Calculated properties

| compound | space group | system | experimental value | theory | remark | bulk resistivity at room temperature [μΩ cm] |
|---|---|---|---|---|---|---|
| BaNiCuSi | P-6m2 | - | - | GGA-PBEsol | - | 21.8 |
| CaZrPt2Al | I-4m2 | - | - | r²SCAN | - | 65.9 |
| CaPdSiN | P4/nmm | - | - | GGA-PBEsol | - | 27.5 |
| Li5Ga4 | P-3m1 | - | - | r²SCAN | - | 12.4 |
| LaCuZn2 | R3m | on the lattice of LaPtZn2 | - | GGA-PBEsol | - | 52.6 |
| V3WSi2 | Fmm2 | - | - | GGA-PBEsol | - | 64.5 |
| MgScB4 | Pmma | 2 + 2 superlattice | - | GGA-PBEsol | - | 11.3 |
| V2Pd | P4/nmm | - | - | r²SCAN | - | 24.6 |
| Nb2InB2 | Cmmm | - | - | GGA-PBEsol | - | 28.4 |
| Nb3Ru | Immm | - | - | GGA-PBEsol | - | 9.7 |
| CaYPdAg | F-43m | - | - | r²SCAN | - | 11.4 |
| CaMgLaGa | F-43m | - | - | GGA-PBEsol | - | 34.3 |
| MgZn5 | R32 | - | MgZn5 (phase not stated): resistivity 23.697 μΩ cm (polycrystal, 313 K, electrical conductivity, deformed sample) | r²SCAN | - | 10.6 |
| ZrRu4Ga3 | P4/mmm | - | - | GGA-PBEsol | - | 18.0 |
| W2AlC | P6_3/mmc | on the lattice of Ti2AlC | - | r²SCAN | - | 40.5 |
| Ti2PtPdCu2Al2 | P-4m2 | - | - | r²SCAN | - | 78.7 |
| Ca3ZnAl3In2 | P-62m | - | - | r²SCAN | - | 28.9 |
| IrGaO4 | I4_1md | - | - | GGA-PBEsol | doubtful | 38.3 |
| NbTaAl6 | C2/m | - | - | GGA-PBEsol | doubtful | 23.9 |
| B1 TaC | - | +1.5% uniaxial strain along [110] | unstrained TaC (NaCl type, Fm-3m): resistivity 30 μΩ cm | GGA-PBEsol | - | 15.7 |
| NbWAl | I4mm | - | - | GGA-PBEsol | - | 34.1 |
| CuAsTe | Pmn2_1 | - | - | GGA-PBEsol | - | 25.5 |
| VWP2 | P-3m1 | - | - | GGA-PBEsol | - | 18.3 |
| MgCd2Sn | P4/mmm | on the lattice of MgAg2Sn | - | GGA-PBEsol | - | 4.7 |